Q: What does HSE06 ΔSCF on r²SCAN geometries give for a Ga atom (with a share of the trapped electrons; neighbours O at 1.81, 1.85 and 1.89 Å; nearest metal Zn at 2.59 Å; 1.56 Å from the defect) at an O vacancy (charge 0; the missing O was bonded to 1 In, 1 Ga and 1 Zn; nearest metals Ga at 1.6 Å, In at 1.8 Å, Zn at 1.9 Å, Zn at 3.1 Å and Zn at 3.1 Å) in InGaZnO4 in a low-density amorphous state at 5.53 g/cm³ (remark: not checked against measurements; a learned potential made the glass; includes a lasting rearrangement of the glass)?
A: The core-level Ga 2p binding-energy shift (relative to its element's mean in the defect-free film) is -0.60 eV.